Q: What does r2SCAN give for monoclinic Ca1 Mg5 Se6 in C2/m (under biaxial strain of +1.6% in the (100) plane, other dimensions fixed)?
A: The average electron effective mass is 0.36 m_e.

Q: What does r2SCAN give for orthorhombic Cu3 Sb1 Te4 in Pmm2 (atomic ordering with Amm2 symmetry) (remark: doubtful: it includes the strain energy of another functional's geometry)?
A: The formation enthalpy is -0.05 eV per atom.